FeW15B8 (Imm2) by MS-PBEl → average DOS within approximately ±0.4 eV of the Fermi level 0.502 states/eV per atom, spin polarization near E<sub>F</sub> -4.82 %, largest local magnetic moment (spin contribution) 2.011 μB
TiNi2ZnAl4 (I4/mmm), Zr substituting for Ti, 1 in 4 by r2SCAN+SOC (remark: doubtful: it includes the strain energy of another functional's geometry) → ΔE<sub>sub</sub> -0.21 eV
orthorhombic hafnium zirconium silicide Hf<sub>5</sub>ZrSi<sub>3</sub> (Amm2, orthorhombic) by r²SCAN → volume per atom 19.0 Å^3/atom
WMo2VSe8 (Pmm2), neutral Mo interstitial, 24-atom cell, from the pure elements by HSE (remark: doubtful: it includes the strain energy of another functional's geometry) → E<sub>form</sub> 1.26 eV
tetragonal RhCo<sub>2</sub>Pt intermetallic (P4/mmm, tetragonal), neutral vacancy on the platinum sublattice, 32-atom supercell, referenced to the pure elements by MACE-MPA-0 (machine-learned potential) → E<sub>form</sub> 2.34 eV
tetragonal MoFePtNi intermetallic (I-4m2, tetragonal), (100)-oriented surface, t<sub>film</sub> = 5.4 Å by MACE-MPA-0 (machine-learned potential) → surface energy γ 2.37 J/m2
tetragonal IrCo<sub>2</sub>Pt intermetallic (P4/nmm, tetragonal), (100)-oriented surface, t<sub>film</sub> = 7.4 Å by HSE (remark: doubtful: it includes the strain energy of another functional's geometry) → surface energy γ 1.94 J/m2
tetragonal tin telluride Sn<sub>3</sub>Te (P4/mmm, tetragonal) by GGA-PBEsol → average DOS within approximately ±0.4 eV of the Fermi level 0.449 states/eV per atom